Crystal; Symmetry; System; Theory; Remark; Result
tetragonal rutile tin(IV) oxide; -; Cu interstitial, orientation-averaged, net charge +2 e, 1 unpaired e⁻, free-carrier scattering not included; r2SCAN + T-matrix and Boltzmann transport; "this method missed its lab check on dopants that give free carriers; the defect's scattering is probably a little low; leaves out scattering by the defect's spin or reorientation"; "critical defect density n_c for a 10% loss of lattice thermal conductivity (LTC) at 300 K 1.5e+19 cm^-3; critical defect density n_c for a 50% loss of lattice thermal conductivity (LTC) at 300 K 2e+20 cm^-3"
the aqueous equilibrium [Ba(H2O)9]²⁺ + F⁻ ⇌ [BaF(H2O)7]⁺ + 2 H2O; -; -; PBE0-D3(BJ)/SMD//B3LYP-D4 with no outer waters; "the same calculation in ωB97M-V/SMD missed its lab check; the method's mean absolute error on like measurements is 10.0 log units"; log K for binding at 25 °C 9.1
amorphous SiO2 with 4.1 OH per nm²; -; etch step (*O)2Si(OH)2 + HF(g) → (*O)SiF(OH)2 + *OH (HF breaking the Si-O back bond, with a neighbouring group of the surface as the proton's relay), at a site where one Si atom starts bonded to O at 1.60, O at 1.63, O at 1.64, O at 1.64 Å, 1.45 nm² cell; RPBE//r2SCAN+rVV10; "r2SCAN+rVV10 missed its lab check on barriers; one patch of a glass that a learned potential made; one site of one small amorphous model; the surface is metastable, as it has a lower form"; intrinsic activation energy (relative to the adsorbed reactant) 2.28 eV
Ni(EtCp)2 adsorbed on Al/Ni-terminated NiAl(110) precovered with 4.9 C2H5 per nm²; -; slab cell with a surface area of 1.64 nm²; rev-vdW-DF2; -; "q_ads (Bader) 0.18 e; adsorption-induced work function change -0.39 eV; highest-frequency harmonic mode of the adsorbate 3155 1/cm"
rutile titanium(IV) oxide; -; Co substituting for Ti, charge +2, spin 3/2, about Cs symmetry, nucleus: Ti with 6 O at 1.82 to 2.17 Å, 2.17 Å from the atom with the most spin; r2SCAN on HSE06 geometries; "not checked against measurements; a lower, rearranged state exists"; quadrupole coupling constant eQV_zz/h for titanium-47 22.0 MHz
4-atom Zn cluster on the Cu(111) surface; -; putative global minimum, unreacted with the surface; GGA-PBEsol; "the same calculation in r2SCAN+rVV10 missed its lab check; a larger cell may hold a lower, longer shape"; "energy gain per atom on clustering of isolated adatoms (positive if clustering is favorable) 0.07 eV; detachment energy of one atom to an isolated adatom 0.02 eV; energy per metal atom referenced to the bulk phase of the metal 0.10 eV; average energy per atom needed to remove all atoms of the cluster from the surface to vacuum as free atoms 1.49 eV; energy to split into supported clusters of 2 and 2 atoms 0.29 eV"
a single Bi adatom on Si(100)-(2×1), with one Cl on each dimer atom; -; -; r2SCAN+rVV10; -; "distance to the closest Cl atom at the transition state for the easiest surface hop 3.73 Å; height above the topmost atom of the clean surface at the saddle point of the lowest-barrier hop 3.14 Å; Bader charge at the transition state of the lowest-barrier hop 0.06 e; magnitude of the adatom's Hirshfeld magnetic moment (spin only) at the easiest hop's transition state 2.85 Bohr magnetons"
H-decorated O vacancy near the interface of amorphous HfO₂ on amorphous SiO₂; -; d_int = 5.5 Å (in a-SiO₂, from interface #1); TASK; "one site in one model; a metastable level in HSE06; the passivant doesn't stay bonded at the defect; its depth differs with its charge; the same calculation in HSE06 missed its lab check"; ε(0/-1) − E_VBM, a-HfO₂ 2.53 eV
ZrSiO4; I41/amd; vacancy of O next to interstitial H, charge -1; r²SCAN; the vacancy's electrons may be shared out unevenly; "Bader charge on a single O atom at 2.7 Å from the defect centre -1.49 e; average Bader charge of 2 O atoms 2.8 Å from the defect center -1.48 e; Bader charge on a single O atom at 3.0 Å from the defect centre -1.49 e; Bader charge on a single O atom at 3.1 Å from the defect centre -1.50 e; Bader charge on a single Si atom at 3.2 Å from the defect centre 3.18 e; average Bader charge of 3 O atoms 3.3 Å from the defect center -1.48 e"
Cu(C₆H₅N₃)(H₂O)₂+ + C₆H₅N₃ = Cu(C₆H₅N₃)₂(H₂O)+ + H₂O (aqueous); -; ligand, in any protonation state: benzotriazole; LC-ωPBE-D3(BJ)/SMD//B3LYP-D4 with no outer waters; "the same calculation in ωB97M-V/SMD missed its lab check; the method's mean absolute error on like measurements is 10.4 log units"; log K for binding at 25 °C 3.1
gaseous AlH(OSiMe3); -; name: hydrido(trimethylsiloxo)aluminium; binary-encounter-Bethe (BEB) theory on G0W0 levels//ωB97X-D3(BJ); not checked against measurements; "total electron-impact ionization cross section at 50 eV 17.6 Å²; total electron-impact ionization cross section at 70 eV 18.2 Å²; total electron-impact ionization cross section at 100 eV 17.4 Å²; total electron-impact ionization cross section at 200 eV 13.5 Å²; total electron-impact ionization cross section at 500 eV 7.75 Å²; total electron-impact ionization cross section at 1000 eV 4.65 Å²"
trigonally bonded (sp²) a-BN; -; reaction B-N + HCl → B-Cl + H-N of one molecule with one B-N bond, one typical bond, r = 1.44 Å, θ(B–N–B) = 110°/119° to it, nearest neighbors of attacked B: 3 N, of leaving N: 3 B; transition-state theory on r2SCAN+rVV10; "not checked against measurements; the glass is a bond-switching model; the highest of 2 saddles; a higher saddle may lie on the way; no tunnelling or back reaction"; "log₁₀(k_0/s⁻¹) at 25 °C, with the zero-point term absorbed into the prefactor k_0 13.5; intrinsic rate constant at 400 °C with the molecule in place at the bond (log10 of the value in s⁻¹) -0.8; reaction rate per bond at 400 °C in equilibrium with a gas reservoir at 1 bar (log10 of the value in s⁻¹) -10.9; log₁₀(k_0/s⁻¹) at 400 °C, with the zero-point term absorbed into the prefactor k_0 12.9; intrinsic rate constant at 900 °C with the molecule in place at the bond (log10 of the value in s⁻¹) 4.9; reaction rate per bond at 900 °C in equilibrium with a gas reservoir at 1 bar (log10 of the value in s⁻¹) -3.9"
AlAs(110) surface without adsorbates; -; "reaction Ga(C2H5)3(g) → Ga(C2H5)2* + C2H5* (dissociative adsorption; Ga(C2H5)2 goes to the As atom and C2H5 to the Al atom) at two bonded surface atoms (bare Al and bare As), in-plane supercell area 1.36 nm²"; transition-state theory on ωB97M-V//r2SCAN+rVV10; "r2SCAN+rVV10 missed its lab check on barriers; a lower path may exist"; "log10 k_ads→TS (k in s⁻¹) at 400 °C 10.8; log10 k_ads→TS (k in s⁻¹) at 550 °C 11.1; log10 k_ads→TS (k in s⁻¹) at 700 °C 11.4"
wurtzite GaN; P63mc; P on N's site next to S on N's site, charge +1, C1 symmetry, local vibrational mode: the 3rd highest of 3, mainly a stretch of Ga-P, in a phonon gap; PBEsol at r2SCAN's lattice; its lab check passed, but had no case like this; harmonic vibrational wavenumber 460 1/cm
α-Al2O3; R-3c; Ag on Al's site, charge +1, spin 1/2, about C1 symmetry, nucleus: O with 3 Al at 1.87 to 1.99 Å and 1 Ag at 1.97 Å, 1.97 Å from the atom with the most spin, mean of 2 alike; HSE06; -; "¹⁷O A_iso -15.2 MHz; ¹⁷O anisotropic HFCC A_aniso (A∥ = A_iso + 2A_aniso) -8.63 MHz; ¹⁷O quadrupole coupling constant -6.99 MHz; EFG asymmetry parameter η 0.45; integrated spin magnetization in the atom's Voronoi volume 0.044 electrons; PAW-sphere s spin population of the atom 0.002 electrons"
cubic diamond (carbon); -; Mg interstitial, charge -2, defect conc. 1E20 cm-3, w/o free-carrier scattering; PBEsol (partly with r2SCAN force constants) + T-matrix and Boltzmann transport; "the same calculation in r2SCAN missed its lab check on dopants that give free carriers; from a small supercell, whose images affect the defect strongly"; "lattice thermal conductivity at 300 K with a boundary scattering length of 20 nm 53.9 W/m·K; lattice thermal conductivity at 300 K with a boundary scattering length of 100 nm 116 W/m·K; lattice thermal conductivity at 300 K with a boundary scattering length of 1000 nm 194 W/m·K"